Calculated properties

Calculations on CaB2Se4 [Cccm] with DFT-PBEsol yield an average volume per atom of 20.3 Å^3/atom. With DFT-r2SCAN, we obtain for Ba2CaGeTe4 [P2/m] an enthalpy of formation of -1.46 eV atom⁻¹. With DFT-r2SCAN, we obtain for TiSiTa2C4 [P2/m] (on the lattice of TiAlTa2C4) a total EPC strength λ of 0.757 and an electronic MFP λe (T = 300 K) of 3.730 nm. With DFT-HSE06, we obtain for orthorhombic PdSi (-3.6% biaxial strain in the (100) plane, other dimensions held) (remark: without LO-TO splitting) a maximum zone-center phonon frequency (no LO-TO splitting) of 430 1/cm. With DFT (LDA), we obtain for KMg2Cd2Sb3 [R-3m] an average volume per atom of 28.9 Å^3/atom. With evGW@r2SCAN, we obtain for AgHg2AlSe3S [Cm] a calculated bandgap energy of 0.99 eV. With CHGNet 0.3.0 (machine-learned potential), we obtain for NiPt [R-3m] a wavenumber of the lowest-lying optical phonon at the Brillouin zone centre (negative if imaginary) of -35.67 1/cm. With DFT-r2SCAN, we obtain for NaCaLaBr6 [P3] (-0.75% biaxial strain in the (11-20) plane) an average volume per atom of 28.1 Å^3/atom. Calculations on Y2Ni2Si [Immm] (on the lattice of Sc2Ni2Si) with rev-vdW-DF2 yield a N(E) within ~0.2 eV of EF of 0.622 states/eV per atom. With DFT-PBEsol, we obtain for Mg6GeO8 [Fm-3m] (-4.5% biaxial strain in the (001) plane, other dimensions held) a strain energy Es of 52.20 meV/atom and a half-trace of the in-plane stress tensor (compression negative) of -20.83 GPa. With DFT-PBEsol, we obtain for BaPtAu4 [Cmmm] (at 2 GPa) a wavenumber of the lowest-lying optical phonon at the Brillouin zone centre (negative if imaginary) of 50.55 1/cm. With DFT-r2SCAN, we obtain for Hg6S5Se [R3m] a wavenumber of the lowest-lying optical phonon at the Brillouin zone centre (negative if imaginary) of 15.37 1/cm. Calculations on Sr2GeO4 [I4/mmm] with DFT-HSE06 yield a calculated bandgap energy of 4.59 eV. With SevenNet-l3i5 (machine-learned potential), we obtain for Ti2Ru2NiCuAl2 [P-4m2] an average volume per atom of 13.7 Å^3/atom. Calculations on Al5AsSb4 [Imm2] (at 2 GPa) with vdW-DF2 yield an average volume per atom of 29.9 Å^3/atom. With DFT-r2SCAN, we obtain for SrLaO4 [Cm] (+2.25% biaxial strain in the (100) plane) an average volume per atom of 16.5 Å^3/atom.